Calculated properties

When Ti3Zn2In (Cmmm) is calculated with DFT-r2SCAN, the volume is 16.7 Å³ per atom.

We ran SevenNet-0 (machine-learned potential) on Zn3V (No. 194) and found that its bulk modulus is 95 GPa.

We ran SevenNet-l3i5 (machine-learned potential) on PbZnBeTe3 (No. 9) and found that its lowest optical phonon at the zone centre (negative if imaginary) is 24.26 cm⁻¹.

When TaRh2Cu (P4/mmm) is calculated with PET-OMat-S (machine-learned potential), the energy of formation is -0.44 eV per atom.

We ran DFT-r2SCAN on AgRbF5 (No. 12) and found that its energy of formation is -1.69 eV per atom.

We ran DFT-PBEsol on IrCu2Al4 (Cmmm) and found that its bulk modulus is 147 GPa.

When Gd3GaO (Pm-3m) is calculated with DFT-HSE06 (remark: not the ground state), the net moment is 4.50 μB per atom.

When Ta2VSi2C5 (P3m1) is calculated with r2SCAN+SOC, the calculated band gap is 0.00 eV.